Computed values

monoclinic HfO2 (space group P21/c), Y on Hf's site next to Y on Hf's site, charge -1, spin 1/2, about C1 symmetry, nucleus: O with 3 Hf at 2.05 to 2.16 Å, 2.63 Å from the atom with the most spin | HSE06 hybrid DFT (remark: a lower, rearranged state exists) | net p spin on the atom (in its PAW sphere) 0.081 electrons
alpha-alumina (space group R-3c), (C_O + C_Al) complex, charge 0, C1 symmetry, local vibrational mode: the highest of 3, shared by the defect's C and C | PBEsol at r²SCAN's lattice (remark: its lab check passed, but had no case like this) | harmonic wavenumber 1510 cm-1
decomposition of SiF2I2* into SiFI2* and F* over the Mo/Si-terminated (110) facet of MoSi2 in its tetragonal phase | rev-vdW-DF2 (remark: the barrier may be too low, as DFT didn't follow the whole path) | Si-F distance in the transition state (breaking bond) 3.32 Å | magnitude of the transition state's imaginary frequency (rigid slab) 28 cm-1 | net Bader charge on the adsorbate in the transition state -1.02 e | zero-point correction to the forward barrier -0.02 eV
the aqueous oxidation of the Si-Si bond of Si(OH)3-SiH2OH (a cluster model of silicon) by H2O2, 3 further explicit waters, etchant at 1 mol/L, multistep oxidation | ωB97M-V/C-PCM//B3LYP-D4 (remark: this method missed its lab check) | Gibbs energy of the reactant complex relative to the separated reactants (25 °C) 14.6 kJ/mol | Gibbs energy of the first transition state relative to the separated reactants (Si-O forms and 2 H transfers, 25 °C) 78.1 kJ/mol | Gibbs energy of the first intermediate relative to the separated reactants (adduct, 25 °C) 70.4 kJ/mol | Gibbs energy of the second intermediate relative to the separated reactants (adduct, 25 °C) 50.6 kJ/mol | Gibbs energy of the third transition state relative to the separated reactants (Si-O forms, Si-Si breaks, O-O breaks and 2 H transfers, 25 °C) 95.9 kJ/mol | Gibbs energy of the product complex relative to the separated reactants (25 °C) -579.3 kJ/mol